With MACE-MPA-0 (machine-learned potential), we obtain for a Cu dopant on a Mg site (Cu_Mg) in tetragonal Be₃MgO₄ [#121] (1 in every 8 substituted) a substitution energy of 4.48 eV.

With DFT-LDA, we obtain for an As dopant on a S site (As_S) in orthorhombic CdZnSeS [#25] (1 in every 8 substituted) (remark: doubtful: it includes the strain energy of another functional's geometry) a substitution energy of 2.36 eV.

Calculations on a N dopant on a S site (N_S) (next to 3 Ta) in trigonal TaMoS₂Se₂ [#156] (1 in every 8 substituted) with MACE-MPA-0 (machine-learned potential) (remark: doubtful: it includes the strain energy of another functional's geometry) yield a substitution energy of 0.76 eV.

Calculations on a Se dopant on a Bi site (Se_Bi) in half-Heusler YNiBi (1 in every 8 substituted) with revPBE (remark: doubtful: it includes the strain energy of another functional's geometry) yield a substitution energy of -0.11 eV.

With GGA-PBEsol, we obtain for an Al dopant on a Si site (Al_Si) (site 1 of 3) in orthorhombic SnSi₃O₈ [#47] (1 in every 9 substituted) a substitution energy of 1.06 eV.

Calculations on a Mg dopant on a Sc site (Mg_Sc) (site 3 of 3) in orthorhombic InSc₃N₄ [#25] (biaxial ε∥ = +2% in (001) ∥ {10-10}_hex of the parent lattice, 1 of every 12) with MACE-MPA-0 (machine-learned potential) yield a substitution energy of 2.55 eV.

Calculations on a Si dopant on an Al site (Si_Al) (5-fold site) in tetragonal BaAl₄ [#139] (1 in every 20 substituted) with WC (remark: doubtful: it includes the strain energy of another functional's geometry) yield a substitution energy of -0.08 eV.

With AM05, we obtain for a Si dopant on an Al site (Si_Al) in cubic MoRu₂Al [#225] (1 in every 8 substituted) (remark: doubtful: it includes the strain energy of another functional's geometry) a substitution energy of 0.22 eV.